Task: estimate the harmonic transition-state theory on rev-vdW-DF2 result for the reaction Cu(hfac)2* → Cu(CF3C(O)CC(CF3)O)(hfac)* + H* on Al-terminated θ-CuAl2(001) precovered with 1.6 CH3CH(CH2)CH3 per nm² (1.83 nm² cell, hfac: hexafluoroacetylacetonate) (remark: this method missed its lab check on clean surfaces' barriers; the surface itself rearranges; an adsorbed state may be short-lived; it may split as it lands; the layer has a lower arrangement that the search missed; the layer rearranges into a lower form than its reference; may be too fast, as any rise to the separated fragments isn't counted).
Answer: log₁₀ of the forward rate constant kf (s⁻¹) at 200 °C -9.1, log₁₀ of the forward rate constant kf (s⁻¹) at 300 °C -5.2 and log₁₀ of the forward rate constant kf (s⁻¹) at 400 °C -2.5

Task: estimate the harmonic transition-state theory on optB88-vdW//rev-vdW-DF2 result for the reaction CoCp(CO)2* → Co(cyclo[CCHCHCHCH])(CO)2* + H* on Si-terminated CoSi2(111) precovered with 2.7 N(CH3)2 per nm² (lateral cell area: 1.49 nm²) (remark: the same calculation in rev-vdW-DF2 missed its lab check on clean surfaces' barriers; may be too fast, as any rise to the separated fragments isn't counted).
Answer: log₁₀ of the forward rate constant kf (s⁻¹) at 200 °C -0.1, log₁₀ of the forward rate constant kf (s⁻¹) at 300 °C 2.1, log₁₀ of the forward rate constant kf (s⁻¹) at 400 °C 3.7 and log10 of the reactive sticking coefficient at 300 °C, neglecting site blocking by the layer -5.0

Task: estimate the harmonic transition-state theory on r2SCAN+rVV10//rev-vdW-DF2 result for the reaction HBr* → Br* + H* on Sc/Si-terminated ScSi(010) (axes c < a < b) (remark: the same calculation in rev-vdW-DF2 missed its lab check on barriers; the saddle is mainly another motion than the bond's breaking).
Answer: log₁₀ of the forward rate constant kf (s⁻¹) at 200 °C 12.3, log₁₀ of the forward rate constant kf (s⁻¹) at 300 °C 12.3, log₁₀ of the forward rate constant kf (s⁻¹) at 400 °C 12.3, log10 of the reverse rate coefficient in s⁻¹ per surface site at 300 °C, for unit coverages of the reacting species -11.9 and log10 of the reaction probability per incident gas molecule at 300 °C 0.0

Task: estimate the harmonic transition-state theory on rev-vdW-DF2 result for the reaction Al(C2H5)(Cp)* → Al(Cp)* + C2H5* on Al-terminated NiAl(100) (remark: this method missed its lab check on barriers; an adsorbate's ring lies on the surface, and has nearly left its metal).
Answer: log₁₀ of the forward rate constant kf (s⁻¹) at 200 °C 5.8, log₁₀ of the forward rate constant kf (s⁻¹) at 300 °C 6.9, log₁₀ of the forward rate constant kf (s⁻¹) at 400 °C 7.7 and log10 of the reverse rate coefficient in s⁻¹ per surface site at 300 °C, for unit coverages of the reacting species 3.6

Q: What does harmonic transition-state theory on rev-vdW-DF2 give for CH3CH2CH2N(CH3)CH3* → CH3CHCH2N(CH3)CH3* + H* on the Al-terminated Ni2Al3(10-11) surface (remark: this method missed its lab check on barriers)?
A: The log₁₀ of the forward rate constant kf (s⁻¹) at 200 °C is 3.6, the log₁₀ of the forward rate constant kf (s⁻¹) at 300 °C is 5.1, the log₁₀ of the forward rate constant kf (s⁻¹) at 400 °C is 6.1, the log10 of the reverse rate coefficient in s⁻¹ per surface site at 300 °C, for unit coverages of the reacting species is -1.1 and the log10 of the reaction probability per incident gas molecule at 300 °C is -3.3.

Task: estimate the harmonic transition-state theory on RPBE//rev-vdW-DF2 result for H2O2* dissociation to OOH* + H* at the (0001) surface of cobalt (remark: only an estimate, as no saddle converged; a reactant or product has no intact minimum; further bonds break past the saddle).
Answer: log₁₀ of the forward rate constant kf (s⁻¹) at 200 °C 6.2, log₁₀ of the forward rate constant kf (s⁻¹) at 300 °C 7.4, log₁₀ of the forward rate constant kf (s⁻¹) at 400 °C 8.3 and log10 of the reaction probability per incident gas molecule at 300 °C -7.8

Q: What does harmonic transition-state theory on optB88-vdW//rev-vdW-DF2 give for the reaction Al(C2H5)(Cp)* → Al(C2H5)* + (Cp)* on Al/Cu-terminated η2-CuAl(001) (axes b < c < a) (remark: the same calculation in rev-vdW-DF2 missed its lab check on barriers)?
A: The log₁₀ of the forward rate constant kf (s⁻¹) at 200 °C is 12.3, the log₁₀ of the forward rate constant kf (s⁻¹) at 300 °C is 12.3, the log₁₀ of the forward rate constant kf (s⁻¹) at 400 °C is 12.3 and the log10 of the reverse rate coefficient in s⁻¹ per surface site at 300 °C, for unit coverages of the reacting species is 8.0.

Task: estimate the harmonic transition-state theory on RPBE//rev-vdW-DF2 result for the reaction AlH(CH3)2* → Al(CH3)2* + H* on Al/Ir-terminated IrAl(110) precovered with 15.6 Ir per nm² (1.02 nm² cell) (remark: a bond is so stretched that an adsorbate may be little more than its pieces; a pose with a barely broken bond is lower; an adsorbed state may be short-lived; it may split as it lands).
Answer: log₁₀ of the forward rate constant kf (s⁻¹) at 200 °C 9.1, log₁₀ of the forward rate constant kf (s⁻¹) at 300 °C 9.9 and log₁₀ of the forward rate constant kf (s⁻¹) at 400 °C 10.4